Computed values

According to r²SCAN with HSE06 band edges, the Ce_{Al} defect in α-alumina in #167 (remark: not checked against measurements) has a 0–0 transition energy for hole capture starting from charge state 0 of 4.24 eV, a relaxation energy E_rel (hole capture, initial charge 0) of 0.99 eV, a mean energy of the phonons coupled to hole capture by a centre of charge 0 of 89 meV, a Huang–Rhys factor S (lower bound, hole capture, q = 0) of 11.2, a classical hole capture barrier (q = 0) of 2.64 eV and a PL FWHM (300 K, hole capture, initial charge 0) of 0.72 eV.
At the DD-RSH-CAM level, P on O's site in rutile GeO2 in P42/mnm (remark: this method missed its lab check on levels) shows a 0–0 transition energy for hole capture starting from charge state -1 of 4.50 eV, a relaxation energy E_rel (hole capture, initial charge -1) of 1.04 eV, a mean energy of the phonons coupled to hole capture by a centre of charge -1 of 67 meV, a Huang–Rhys factor S (lower bound, hole capture, q = -1) of 15.6, a classical hole capture barrier (q = -1) of 2.85 eV and a PL peak position for radiative hole capture by the -1 charge state of 3.45 eV.
At the r²SCAN with HSE06 band edges + a polaron self-interaction correction level, the Er_{Si} defect in sinoite (disilicon dinitride oxide) (remark: this method missed its lab check on levels) shows a zero-phonon transition energy for electron capture by the q = 0 defect of 5.09 eV, a lattice reorganization energy λ (e⁻ capture, initial q = 0) of 1.30 eV, an average phonon energy ⟨ħω⟩ for electron trapping at a defect of charge 0 of 75 meV, a classical electron capture barrier for charge state 0 of 2.77 eV and a FWHM at room temperature of the luminescence from electron capture by a centre of charge 0 of 0.78 eV.
According to r²SCAN with HSE06 band edges, the Mg_{C} defect in 4H-silicon carbide in #186 (substitutional site 2a, coordination number 4 with Si ligands, mean bond length at the site 1.89 Å) (remark: an unsure finite-size correction) has a zero-phonon transition energy for electron capture by the q = +3 defect of 1.83 eV, a lattice reorganization energy λ (e⁻ capture, initial q = +3) of 0.64 eV, an average phonon energy ⟨ħω⟩ for electron trapping at a defect of charge +3 of 49 meV, a lower-bound estimate of the Huang–Rhys parameter S for electron trapping in charge state +3 of 13.0, a classical electron capture barrier for charge state +3 of 0.56 eV and a FWHM at room temperature of the luminescence from electron capture by a centre of charge +3 of 0.48 eV.